amorphous InGaZnO4, In atom (bonded to 4 O and 1 H; to 5 O without the defect; 2.34 Å from the defect) at an O vacancy holding one H (charge +1; as H on metal; the missing O was bonded to 1 In, 1 Ga and 1 Zn; nearest metals Ga at 1.7 Å, Zn at 2.1 Å, In at 2.3 Å, Zn at 2.8 Å and Zn at 3.0 Å); LAK on r²SCAN geometries (remark: such values missed their lab check, which had only other elements; a learned potential made the glass; the sign means little, as η is near 1); quadrupole coupling C_Q of ¹¹⁵In -358 MHz